{"compound": "Ba2AlBiO6", "space_group": "Fm-3m", "method": "SevenNet-0 (machine-learned potential)", "formation enthalpy [eV atom⁻¹]": -2.24}
{"compound": "Tl2CdGeS4", "space_group": "I-42m", "method": "PBEsol", "formation enthalpy [eV atom⁻¹]": -0.45}
{"compound": "KCd2Hg2Sb3", "space_group": "R-3m", "method": "SCAN+rVV10", "remark": "doubtful: it includes the strain energy of another functional's geometry", "formation enthalpy [eV atom⁻¹]": -0.16}
{"compound": "ZrPt2Si3", "space_group": "I4/mmm", "method": "optPBE-vdW", "formation enthalpy [eV atom⁻¹]": -0.66}
{"compound": "In3O", "space_group": "R-3c", "method": "PBEsol", "formation enthalpy [eV atom⁻¹]": -0.42}
{"compound": "In2Ge2Te7", "space_group": "C2/m", "method": "PBEsol", "formation enthalpy [eV atom⁻¹]": -0.01}
{"compound": "W2Ir3Co3", "space_group": "P-6m2", "method": "r2SCAN", "remark": "doubtful: it includes the strain energy of another functional's geometry", "formation enthalpy [eV atom⁻¹]": -0.15}
{"compound": "K3SeO4F", "space_group": "I4/mcm", "method": "PBEsol", "formation enthalpy [eV atom⁻¹]": -1.75}
{"compound": "ReNb2WSe8", "space_group": "P-6m2", "method": "mBEEF", "remark": "doubtful: it includes the strain energy of another functional's geometry", "formation enthalpy [eV atom⁻¹]": -0.51}
{"compound": "Hf7Si", "space_group": "I4/mmm", "method": "LDA", "formation enthalpy [eV atom⁻¹]": -0.04}
{"compound": "Pd2AlSn", "space_group": "P2_1/c", "method": "HSE06", "formation enthalpy [eV atom⁻¹]": -0.80}
{"compound": "Sn3SSe3Te2", "space_group": "P3m1", "system": "P3m1 order with 12% unlike pairs", "method": "PET-MAD-S 1.6 (machine-learned potential)", "remark": "doubtful: it includes the strain energy of another functional's geometry", "formation enthalpy [eV atom⁻¹]": -0.30}
{"compound": "TiMoAuAl5", "space_group": "Pmm2", "method": "r2SCAN", "formation enthalpy [eV atom⁻¹]": -0.39}
{"compound": "PbZnSeTe", "space_group": "P2/m", "method": "PET-MAD-S 1.6 (machine-learned potential)", "formation enthalpy [eV atom⁻¹]": -0.44}
{"compound": "TaZnAl2", "space_group": "P4/mmm", "method": "vdW-DF3-opt2", "formation enthalpy [eV atom⁻¹]": -0.16}
{"compound": "Sr2B2O5", "space_group": "Immm", "method": "PBEsol+D3", "remark": "doubtful: it includes the strain energy of another functional's geometry", "formation enthalpy [eV atom⁻¹]": -2.81}
{"compound": "NaBrF", "space_group": "I4/mmm", "method": "WC", "formation enthalpy [eV atom⁻¹]": -2.00}
{"compound": "ZnSnO3", "space_group": "R32", "method": "rMS-RPBEl", "formation enthalpy [eV atom⁻¹]": -1.34}
{"compound": "Pb4V3O10", "space_group": "I4/mmm", "method": "mBEEF", "remark": "doubtful: it includes the strain energy of another functional's geometry", "formation enthalpy [eV atom⁻¹]": -1.90}
{"compound": "TiVPtTe6", "space_group": "Cm", "method": "r2SCAN+D3(BJ)", "formation enthalpy [eV atom⁻¹]": -0.54}
{"compound": "Ti5CuNi2", "space_group": "P4/mmm", "method": "MACE-MPA-0 (machine-learned potential)", "formation enthalpy [eV atom⁻¹]": -0.17}
{"compound": "PtCu6Al", "space_group": "P-6m2", "method": "PET-OMat-S (machine-learned potential)", "formation enthalpy [eV atom⁻¹]": -0.15}
{"compound": "ZrGaZn2", "space_group": "I4/mmm", "method": "RPA@r2SCAN", "formation enthalpy [eV atom⁻¹]": -0.24}
{"compound": "Fe5PtPdNi", "space_group": "Imma", "method": "MACE-MPA-0 (machine-learned potential)", "formation enthalpy [eV atom⁻¹]": -0.04}
{"compound": "PtCu3Al6", "space_group": "P3m1", "method": "r2SCAN", "formation enthalpy [eV atom⁻¹]": -0.43}
{"compound": "Au2HgGeS3Se", "space_group": "Cm", "method": "r2SCAN", "formation enthalpy [eV atom⁻¹]": -0.17}
{"compound": "Y8InSb3Te4", "space_group": "R-3m", "method": "GAM", "remark": "doubtful: it includes the strain energy of another functional's geometry", "formation enthalpy [eV atom⁻¹]": -0.62}
{"compound": "BaPbMo2O8", "space_group": "I-4", "method": "PBEsol", "formation enthalpy [eV atom⁻¹]": -2.26}
{"compound": "Mg3CdBeSeTe4", "space_group": "Cm", "method": "PBEsol", "formation enthalpy [eV atom⁻¹]": -0.65}
{"compound": "Rh5Pt", "space_group": "P4/mmm", "method": "SevenNet-0 (machine-learned potential)", "formation enthalpy [eV atom⁻¹]": -0.01}
{"compound": "Zn2SnSSe2", "space_group": "Imm2", "method": "r2SCAN-L", "remark": "doubtful: it includes the strain energy of another functional's geometry", "formation enthalpy [eV atom⁻¹]": -0.45}
{"compound": "AgCu3Se2", "space_group": "C2/m", "method": "HSE06", "remark": "doubtful: it includes the strain energy of another functional's geometry", "formation enthalpy [eV atom⁻¹]": -0.18}